DFT results

compound; symmetry; system; theory; remark; result
AlVO4 (aluminum vanadium oxide); C2/m, #12; -; HSE06; -; E_form -2.7 eV/atom
Ti6InSn; P-6m2; -; HISS; -; density of electronic states g(E) within roughly 0.2 eV on either side of the Fermi level 0.490 states/eV per atom
CdMg3S3Se; R3m, #160; -; sX-LDA; -; calculated E_g 2.8 eV
BaMgSi; Pnma; -; HSE06; -; calculated E_g^dir 0.371 eV
PbRu2O6 (lead ruthenium oxide); P-31m, #162; -; SOGGA; -; mean atomic volume 13 Å^3/atom
Mg2CdSc6In3 intermetallic; C2/m, #12; -; r2SCAN; -; "density of electronic states g(E) within roughly 0.4 eV on either side of the Fermi level 0.799 states/eV per atom; largest normal-mode wavenumber at the simulation cell's Brillouin-zone center 286.4 cm^-1"
AlNaSe2SnTe2; C2, #5; -; HSE06; doubtful: it includes the strain energy of another functional's geometry; mixing energy relative to NaAlSnSe4 and NaAlSnTe4 in the I-4 structure 0.051 meV/atom
Na2SrPbBr6 (sodium strontium lead bromide); R3, #146; -; r2SCAN; -; "lowest zone-center optical phonon frequency (negative if imaginary) 44.22 cm^-1; mean clamped-ion dielectric constant 3.221; zero-frequency electronic refractive index (directional average) 1.795; extraordinary minus ordinary refractive index -0.008"
Hf2TaMoC4 (hafnium tantalum molybdenum carbide); I4/mmm, #139; -; r2SCAN; -; density of electronic states g(E) within roughly 0.2 eV on either side of the Fermi level 0.292 states/eV per atom
AgCoSSe; Cm, #8; -; B3PW91; doubtful: it includes the strain energy of another functional's geometry; mixing energy relative to AgCoS2 and AgCoSe2 in the R-3m structure 5.067 meV/atom
CsGeI6Sb; P312, #149; -; LDA; doubtful: it relaxed to a cell whose proportions differ from the given one's by over 8%; "harmonic mean of the directional hole effective masses 1.444 m₀; VRH shear modulus G 3.89 GPa; isotropic Young's modulus in the Voigt–Reuss–Hill (VRH) scheme 10.64 GPa; elastic constant C11 25.90 GPa; elastic constant C12 17.84 GPa"
AsBInN; R3m, #160; -; TASK; -; density of electronic states g(E) within roughly 0.2 eV on either side of the Fermi level 0.145 states/eV per atom
MgPd2Zn intermetallic; Cmmm, #65; -; r2SCAN; -; "dimensionless electron–phonon coupling λ_el-ph 0.183; conduction-electron mean free path at 300 K 27.72 nm"
RhAl intermetallic; P4/mmm, #123; lattice fixed to that of AgAl; PBEsol; -; "density of electronic states g(E) within roughly 0.2 eV on either side of the Fermi level 0.591 states/eV per atom; mean Fermi velocity ⟨v_F⟩ 5.616 10⁵ m/s; intraband plasma frequency ω_p (isotropic average) 6.384 eV; ab-plane unscreened plasma frequency 5.556 eV; c-axis unscreened plasma energy 7.779 eV; directionally averaged resistivity–mean free path product 8.746 10⁻¹⁶ Ω m²"
NbTa2Mo3; Amm2; -; HISS; -; mean atomic volume 16 Å^3/atom
NaBiHf2O6 (sodium bismuth hafnium oxide); Imm2, #44; -; r2SCAN; -; "lattice constant a 5.768 Å; unit-cell parameter b 7.956 Å; lattice parameter c 5.748 Å; density 8.624 g/cc; average nearest-neighbor distance 2.117 Å"